DFT results

InCdCsF6 in Imma by HSE06 => computed band gap 5.41 eV
Nb2PtTe7 in C2/m by r²SCAN+D4 => computed band gap 0.00 eV
NdPS in Pnma by HSE06 (remark: 4f levels left out) => computed band gap 0.78 eV
ScInO3 in R-3 by G0W0 with spin-orbit coupling => computed band gap 5.35 eV